rhombohedral Zr₂HfN in R3̄m, #166 by DFT (r2SCAN) => lattice parameter a 3.237 Å, c 23.64 Å, ρ 8.711 g/cm3, mean distance to the closest neighbouring atom 2.519 Å, minimum distance between any two atoms 2.284 Å
trigonal NbTaC in P3m1, #156 by MS-PBEl (remark: doubtful: it includes the strain energy of another functional's geometry) => E_form -0.57 eV atom⁻¹
monoclinic VNb₂C₂(001) surface in C2/m, #12, 22.1 Å thin film by hybrid DFT (HSE06) (remark: doubtful: it includes the strain energy of another functional's geometry) => surface energy σ 2.79 J/m²
hexagonal Sc₅Si₃ in P6₃/mcm, #193, Sb_Sc (15-fold site), 1 in every 20 substituted by DFT (r2SCAN) => ΔE_sub 1.70 eV
Li2O in Fm-3m, (110) surface, 14.6 Å film by GW (G0W0@PBE) (remark: doubtful) => calculated minimum vertical band gap 5.805 eV
orthorhombic Al₃Pt in Cmcm, #63, neutral V_Al (12-fold site), 32-atom host supercell, Al-rich regime by DFT (r2SCAN) => ΔEf 1.48 eV
trigonal AlInPt₄Y₂(101̄0) surface in P3̄m1, #164, 11.5 Å thin film by DFT (r2SCAN) => surface energy σ 1.73 J/m²
orthorhombic Cu₃GeO₄ in Pmn2₁, #31 by DFT (PBEsol) => E_form -0.83 eV atom⁻¹